First-principles data

OsO4 adsorbed on α-cristobalite SiO2(101) with 4.9 single silanols per nm², coverage 0.61 per nm², intact by r²SCAN+rVV10 => shortest bond from adsorbate Os to surface O 2.78 Å, shortest hydrogen bond (O-H···O, from the surface's H to the acceptor) 1.99 Å, largest change in Os-O bond length on adsorption 0.009 Å
OsO4 adsorbate on a hydroxylated α-Al2O3(0001) surface with a bridging OH coverage of 15.3 per nm², non-dissociative adsorption, θ = 0.73 nm⁻² by r²SCAN+rVV10 => shortest bond from adsorbate Os to surface O 2.72 Å, shortest hydrogen bond (O-H···O, from the surface's H to the acceptor) 1.93 Å, largest change in Os-O bond length on adsorption 0.013 Å